First-principles data

corundum-type In2O3 (R-3c) by r²SCAN -> ρ 7.23 g cm⁻³, energy relative to competing phases 21 meV atom⁻¹, cohesive energy per atom 4.49 eV/atom; vs lab value: density 7.31 g/cm³ (rhombohedral); In2O3 (cubic, Ia-3): cohesive energy 2152 kJ/mol (atomization energy at 0 K)
silver bismuth chloride (AgBiCl6) (C2), (111) facet by vdW-DF3-opt2 (remark: perhaps lowered by a distortion) -> γ_surf 0.18 J m-2
Pt5Si2 (C2/c), (310) surface by r²SCAN -> workfunction 5.31 eV
GaN with 15% AlN, doped with 10^16.2 cm⁻³ Mg, grown at 1050 °C with anion share 1 and 10^−2 bar of hydrogen, annealed at 800 °C by VASP (PBEsol) (remark: hydrogen from H2 or its compound with the anion, whichever gives it the lower chemical potential) -> acceptor ionisation energy 0.223 eV
barium aluminum tantalum oxide (Ba2AlTaO6) (Fm-3m), (110) facet by r²SCAN -> valence band maximum below the vacuum level 6.03 eV
SiMe2(OMe)(NMe2), 200 °C by our DFT code (PBE-D3) -> ETS on oxide 0.23 eV, energy of reaction on the oxide -0.69 eV
NiBN (P-3m1), (0001) facet by RPBE -> RPBE adsorption energy of CH3 2.35 eV
Ir2Si (Fm-3m) by GGA-PBE -> ρ 15.21 g cm⁻³, energy relative to competing phases 46 meV atom⁻¹, cohesive energy per atom 6.88 eV/atom, DOS at EF 0.85 per eV per atom; vs lab value: Ir2Si (Pnma): density 17.066 g/cm³ (X-ray)